First-principles data

Crystal & Space group & System & Theory & Remark & Result \\
\hline
GeHfNb$_2$ & - & (001) film, around 8 Å in thickness, indices relative to the ordered structure's axes, outermost Nb exchanged for Ta & DFT (PBEsol) & - & DOS near E$_F$ (about ±0.2 eV) 0.905 states/eV per atom \\
infinite-layer CuO$_2$Sr & P4/mmm & nickel-for-copper substitution, 1-in-8 replacement & HSE12s & doubtful & net spin magnetisation per cell 1 μ_B \\